1. Li<sub>4</sub>Au<sub>2</sub>CdAl (space group P-4m2): r²SCAN EFG tensor eigenvalue V<sub>zz</sub> for Cd -1.67 ×10²¹ V/m², (V<sub>xx</sub> − V<sub>yy</sub>)/V<sub>zz</sub> at the Cd site 0.00, EFG tensor eigenvalue V<sub>zz</sub> for Al 0.40 ×10²¹ V/m², (V<sub>xx</sub> − V<sub>yy</sub>)/V<sub>zz</sub> at the Al site 0.00, Al quadrupolar coupling magnitude 1.41 MHz, highest zero-field quadrupole resonance frequency of the Al nuclei 0.422 MHz
2. Ag<sub>5</sub>SiS<sub>4</sub> (space group Pmmn): r²SCAN EFG tensor eigenvalue V<sub>zz</sub> for Si -0.71 ×10²¹ V/m², (V<sub>xx</sub> − V<sub>yy</sub>)/V<sub>zz</sub> at the Si site 0.75
3. La2Pt3AuSi4 (space group P-4m2): r²SCAN EFG tensor eigenvalue V<sub>zz</sub> for La 3.27 ×10²¹ V/m², (V<sub>xx</sub> − V<sub>yy</sub>)/V<sub>zz</sub> at the La site 0.53, La quadrupolar coupling magnitude 16.3 MHz, highest zero-field quadrupole resonance frequency of the La nuclei 3.39 MHz
4. Hf<sub>3</sub>Ni<sub>2</sub>Rh (space group Cmmm): r²SCAN EFG tensor eigenvalue V<sub>zz</sub> for Ni 0.37 ×10²¹ V/m², (V<sub>xx</sub> − V<sub>yy</sub>)/V<sub>zz</sub> at the Ni site 0.49, Ni quadrupolar coupling magnitude 1.44 MHz, highest zero-field quadrupole resonance frequency of the Ni nuclei 0.749 MHz, EFG tensor eigenvalue V<sub>zz</sub> for Rh -6.20 ×10²¹ V/m², (V<sub>xx</sub> − V<sub>yy</sub>)/V<sub>zz</sub> at the Rh site 0.11